Simulation summary

monoclinic Br6 Fe1 Hf1 in C2/c was studied in r²SCAN+U+rVV10 shifted to the HSE06 gap, where its refractive index n for 589 nm light polarised at 16° to the c axis equals 2.10, its principal refractive index at 589 nm (16° from a) equals 2.15 and its refractive index along the b axis at 589 nm equals 2.16. KCu2Mg2V3O12 in C2/c was studied in r²SCAN shifted to the HSE06 gap, where its refractive index n for 589 nm light polarised at 23° to the c axis equals 1.94, its principal refractive index at 589 nm (46° from a) equals 2.02 and its refractive index along the b axis at 589 nm equals 2.06. Within r²SCAN shifted to the HSE06 gap, rhombohedral Hf1 Mg1 S6 Sc2 in R3 is found to have an ordinary refractive index at 589 nm of 2.82 and a refractive index along the c axis at 589 nm of 2.85. Within r²SCAN+U shifted to the HSE06 gap, monoclinic Cl1 Co1 O3 Sr2 in P2_1/m is found to have a RI at 589 nm (close to the ab-plane normal) of 2.02, a refractive index along the b axis at 589 nm of 2.12 and a principal refractive index at 589 nm (6° from a) of 2.21. Cs2PdI2Cl2 in Pmm2 was studied in r²SCAN+rVV10 shifted to the HSE06 gap, where its refractive index at 589 nm for light polarized along a equals 1.70, its refractive index along the b axis at 589 nm equals 2.05 and its refractive index along the c axis at 589 nm equals 1.98. Within r²SCAN shifted to the HSE06 gap, LiTlPtF6 in P-31c is found to have an ordinary refractive index at 589 nm of 1.70 and a refractive index along the c axis at 589 nm of 1.72. tetragonal F7 Na3 Sr2 in I4/mmm was studied in r²SCAN shifted to the HSE06 gap, where its ordinary refractive index at 589 nm equals 1.35 and its refractive index along the c axis at 589 nm equals 1.34. monoclinic Ge1 K1 Se4 Y1 in P2_1 was studied in r²SCAN+rVV10 shifted to the HSE06 gap, where its index of refraction at 589 nm for light polarized perpendicular to the ab-plane equals 2.44, its refractive index along the b axis at 589 nm equals 2.61 and its refractive index at 589 nm for light polarized along a equals 2.64. Within r²SCAN+U+rVV10 shifted to the HSE06 gap, triclinic Br3 Cl1 Cu1 Fe1 in P1 is found to have an index of refraction at 589 nm along a principal axis tilted 14° from b of 3.04, a principal refractive index at 589 nm (16° from a) of 3.05 and a RI at 589 nm (close to the ab-plane normal) of 3.76. Within r²SCAN shifted to the HSE06 gap, NaAcW2O8 in I-4 is found to have an ordinary refractive index at 589 nm of 1.98 and a refractive index along the c axis at 589 nm of 1.94. Within r²SCAN+U+rVV10 shifted to the HSE06 gap, monoclinic Cl6 K1 Pb1 Ti1 in Cc is found to have a refractive index n for 589 nm light polarised at 6° to the c axis of 1.92, an index of refraction at 589 nm approximately perpendicular to the bc-plane of 1.98 and a refractive index along the b axis at 589 nm of 2.01. orthorhombic Cu1 O2 Rb1 in Cmcm was studied in r²SCAN shifted to the HSE06 gap, where its refractive index at 589 nm for light polarized along a equals 1.55, its refractive index along the b axis at 589 nm equals 1.94 and its refractive index along the c axis at 589 nm equals 2.22. Within r²SCAN+rVV10 shifted to the HSE06 gap, monoclinic Ag3 Cl5 Rb2 in C2/m is found to have a refractive index n for 589 nm light polarised at 11° to the c axis of 1.85, a refractive index along the b axis at 589 nm of 1.86 and a principal refractive index at 589 nm (33° from a) of 1.86. Sr2BiMnS5 in Cmc21 was studied in r²SCAN shifted to the HSE06 gap, where its refractive index at 589 nm for light polarized along a equals 2.88, its refractive index along the b axis at 589 nm equals 2.81 and its refractive index along the c axis at 589 nm equals 2.62. orthorhombic K4 O12 Pu3 Tl1 in Fmmm was studied in r²SCAN shifted to the HSE06 gap, where its refractive index at 589 nm for light polarized along a equals 2.20, its refractive index along the b axis at 589 nm equals 2.58 and its refractive index along the c axis at 589 nm equals 2.69. monoclinic H1 I6 Np1 in C2/m was studied in r²SCAN+rVV10 shifted to the HSE06 gap, where its principal refractive index at 589 nm (40° from a) equals 2.11, its refractive index n for 589 nm light polarised at 29° to the c axis equals 2.12 and its index of refraction at 589 nm along a principal axis tilted 30° from b equals 2.36. monoclinic Cl8 Mn1 Pb1 Sr2 in P2/m was studied in r²SCAN+U+rVV10 shifted to the HSE06 gap, where its principal refractive index at 589 nm (41° from a) equals 1.78, its refractive index n for 589 nm light polarised at 41° to the c axis equals 1.82 and its refractive index along the b axis at 589 nm equals 1.86. Within r²SCAN+rVV10 shifted to the HSE06 gap, triclinic Cl8 H2 Pu1 in P-1 is found to have an index of refraction at 589 nm along a principal axis tilted 9° from b of 2.12, a principal refractive index at 589 nm (29° from a) of 2.72 and a refractive index n for 589 nm light polarised at 45° to the c axis of 2.77. orthorhombic Cu1 Rb1 S3 Th1 in Cmcm was studied in r²SCAN+rVV10 shifted to the HSE06 gap, where its refractive index at 589 nm for light polarized along a equals 2.49, its refractive index along the b axis at 589 nm equals 2.24 and its refractive index along the c axis at 589 nm equals 2.51. monoclinic O11 Te4 Yb2 in C2/c was studied in r²SCAN shifted to the HSE06 gap, where its refractive index n for 589 nm light polarised at 44° to the c axis equals 1.90, its refractive index along the b axis at 589 nm equals 2.01 and its principal refractive index at 589 nm (28° from a) equals 2.08. monoclinic C11H10Br2N4 in C2/c was studied in r²SCAN+rVV10 shifted to the HSE06 gap, where its refractive index along the b axis at 589 nm equals 1.68, its refractive index n for 589 nm light polarised at 20° to the c axis equals 1.87 and its principal refractive index at 589 nm (36° from a) equals 2.08. Within r²SCAN+rVV10 shifted to the HSE06 gap, trigonal Fe1 Mo1 Te2 in P3m1 is found to have an ordinary refractive index at 589 nm of 4.02 and a refractive index along the c axis at 589 nm of 3.45. triclinic Br2 Cu1 Ga1 I2 in P1 was studied in r²SCAN+rVV10 shifted to the HSE06 gap, where its principal refractive index at 589 nm (29° from a) equals 2.12, its index of refraction at 589 nm along a principal axis tilted 9° from b equals 2.15 and its refractive index n for 589 nm light polarised at 60° to the c axis equals 2.22. hexagonal Bi1 Ca1 Li1 in P-62m was studied in r²SCAN shifted to the HSE06 gap+SOC, where its ordinary refractive index at 589 nm equals 4.58 and its refractive index along the c axis at 589 nm equals 4.30.